Calculated properties

We ran hybrid DFT (HSE06) on BaSn2S5 [Pccn] and found that its calculated least direct gap is 2.56 eV.

We ran hybrid DFT (HSE06) on monoclinic ClO₃TiY [C2/m] and found that its calculated least direct gap is 4.80 eV.

We ran hybrid DFT (HSE06) on triclinic P₅S₃Zn [P1̄] and found that its calculated least direct gap is 1.49 eV.

When NaSr2IO6 [P21/c] is calculated with hybrid DFT (HSE06), the calculated least direct gap is 4.83 eV.